DFT results

| Formula | Space group | Functional | Electron effective mass [m_0] |
|---|---|---|---|
| Cs2TeO4 | I4/mmm | PBEsol | 0.72 |